amorphous InGaZnO₄ with a low mass density of 5.24 g cm⁻³, Ga atom (bonded to 4 O; 3.03 Å from the defect) at an O vacancy (charge 0; the missing O was bonded to 1 Ga and 2 Zn; nearest metals Ga at 1.6 Å, Zn at 1.7 Å, Zn at 2.1 Å, Zn at 2.9 Å and Ga at 3.0 Å) / LAK on r²SCAN geometries (remark: such values missed their lab check; a learned potential made the glass; includes a lasting rearrangement of the glass; the sign means little, as η is near 1) / NQCC C_Q for Ga-71 14.7 MHz